Q: What does r2SCAN meta-GGA give for complex of one oxygen vacancy and 2 hydrogen atoms near the m-HfO₂(001)/a-SiO₂ interface (2.5 Å into the monoclinic HfO2 from interface 1) (remark: one site in one model; the passivant doesn't stay bonded at the defect; its depth differs with its charge; not checked against measurements)?
A: The binding energy (positive if bound) relative to 2 free H atoms (Fermi level at the VBM of monoclinic HfO2) is 8.31 eV.

Q: What does HSE06 hybrid DFT give for a Si vacancy with added 2 H near the interface of nitrided SiO2 on 4H-SiC(11-20) (2.2 Å into the 4H-SiC from interface 1) (remark: one site in one model; the defect moves or rebonds away from this site; includes a wider rearrangement of the stack; not checked against measurements)?
A: The binding energy (positive if bound) relative to 2 free H atoms (charge +2 before and after) is 6.18 eV, the binding energy (positive if bound) relative to 2 free H atoms (charge +1 before and after) is 6.47 eV, the binding energy (positive if bound) relative to 2 free H atoms (Fermi level at the VBM of 4H-SiC) is 6.18 eV and the binding energy (positive if bound) relative to 2 free H atoms (Fermi level at mid-gap of 4H-SiC) is 7.56 eV.

Task: estimate the r2SCAN meta-GGA result for a Si vacancy with added 2 H near the interface of pseudomorphic Si0.75Ge0.25 on Si(001) (3.4 Å into the Si from interface 1) (remark: one site in one model; a nearby site is lower; a lower state of another sort isn't counted; not checked against measurements).
Answer: binding energy (positive if bound) relative to 2 free H atoms (charge 0 before and after) 6.17 eV and binding energy (positive if bound) relative to 2 free H atoms (Fermi level at the VBM of Si0.75Ge0.25) 6.17 eV

Task: estimate the HSE06 hybrid DFT result for oxygen vacancy with 2 incorporated hydrogen atoms near the interface of amorphous SiO₂ on amorphous InGaZnO₄ (6.3 Å into the amorphous InGaZnO4 from interface 2) (remark: one site in one model; an unsure charge correction; a lower structure may be missing; includes a wider rearrangement of the stack; its depth differs with its charge; not checked against measurements).
Answer: binding energy (positive if bound) relative to 2 free H atoms (charge +2 before and after) 5.22 eV

Q: What does HISS give for oxygen vacancy with 2 incorporated hydrogen atoms near the interface of amorphous La₂O₃ on amorphous SiO₂ (1.6 Å into the amorphous SiO2 from interface 1) (remark: one site in one model; not checked against measurements)?
A: The binding energy (positive if bound) relative to 2 free H atoms (charge 0 before and after) is 5.18 eV and the binding energy (positive if bound) relative to 2 free H atoms (Fermi level at the CBM of amorphous La2O3) is 5.18 eV.

Task: estimate the HISS result for an O vacancy with added 2 H near the interface of SiO2 on Si(001) (model 3) (5.6 Å into the amorphous SiO2 from interface 1) (remark: one site in one model; includes a wider rearrangement of the stack; not checked against measurements).
Answer: binding energy (positive if bound) relative to 2 free H atoms (charge 0 before and after) 6.17 eV, binding energy (positive if bound) relative to 2 free H atoms (Fermi level at the VBM of Si) 6.13 eV, binding energy (positive if bound) relative to 2 free H atoms (Fermi level at mid-gap of Si) 6.17 eV and binding energy (positive if bound) relative to 2 free H atoms (Fermi level at the CBM of Si) 6.17 eV

Q: What does HISS give for a V_S–2H complex near the a-SiO₂/monolayer MoS₂ interface (1.5 Å into the monolayer MoS2 from interface 1) (remark: one site in one model; a nearby site is lower; a lower state of another sort isn't counted; includes a wider rearrangement of the stack; not checked against measurements)?
A: The binding energy (positive if bound) relative to 2 free H atoms (charge -2 before and after) is 4.35 eV and the binding energy (positive if bound) relative to 2 free H atoms (Fermi level at the CBM of monolayer MoS2) is 4.77 eV.

Q: What does HISS give for a 2H-decorated Si vacancy near the Si₂N₂O/Si(001) interface (3.5 Å into the Si from interface 1) (remark: one site in one model; a nearby site is lower; a lower state of another sort isn't counted; a broken-symmetry spin state; an unsure charge correction; not checked against measurements)?
A: The binding energy (positive if bound) relative to 2 free H atoms (charge +2 before and after) is 8.38 eV.

Q: What does r2SCAN meta-GGA give for the V_O + 2H defect close to the interface of HfO₂/SiO₂ on Si₀.₇₅Ge₀.₂₅(001) strained to match Si (1.3 Å into the amorphous SiO2 from interface 1, the upper (001) face of Si0.75Ge0.25 against SiO2) (remark: one site in one model; not checked against measurements)?
A: The binding energy (positive if bound) relative to 2 free H atoms (charge +2 before and after) is 4.83 eV, the binding energy (positive if bound) relative to 2 free H atoms (charge 0 before and after) is 6.02 eV, the binding energy (positive if bound) relative to 2 free H atoms (Fermi level at the VBM of Si0.75Ge0.25) is 6.02 eV, the binding energy (positive if bound) relative to 2 free H atoms (Fermi level at mid-gap of Si0.75Ge0.25) is 6.02 eV and the binding energy (positive if bound) relative to 2 free H atoms (Fermi level at the CBM of Si0.75Ge0.25) is 6.02 eV.

Task: estimate the r2SCAN meta-GGA result for a (V_O + 2H) defect near the interface of HfSiO₄ with the Si(001) substrate (0.4 Å into the amorphous HfSiO4 from interface 1, the upper (001) face of Si against HfSiO4) (remark: one site in one model; its depth differs with its charge; not checked against measurements).
Answer: binding energy (positive if bound) relative to 2 free H atoms (Fermi level at the VBM of Si) 5.06 eV